DFT results

Compound  Space group  Theory  Remark  Result
Ti2Zr4B3C  C2  hybrid DFT (HSE06)  without LO-TO splitting  ω_max(Γ) 617 cm^-1
trigonal Al2MgSi2  P-3m1, No. 164  AM05  -  volume per atom 19 Å^3/atom
monoclinic SnZnAg2S3Se  Cm, No. 8  DFT (PBEsol)  -  B_0 63 GPa
monoclinic BiCaS2Br  C2/m, No. 12  HSE06+D3(BJ)  -  calculated band gap 2.8 eV
cubic CuAgScSi  F-43m, No. 216  RPA@r2SCAN  -  heat of formation -0.1 eV atom⁻¹
Sr2ZnGa3Al4  P-4m2  hybrid DFT (HSE06)  -  heat of formation -0.4 eV atom⁻¹
hexagonal Al3PAs2  P6_3mc, No. 186  PET-OMAD-S+D3(BJ) (machine-learned potential)  without LO-TO splitting  ω_max(Γ) 452 cm^-1
monoclinic Cu3Ag2  C2/m, No. 12  hybrid DFT (HSE06)  -  heat of formation 0.1 eV atom⁻¹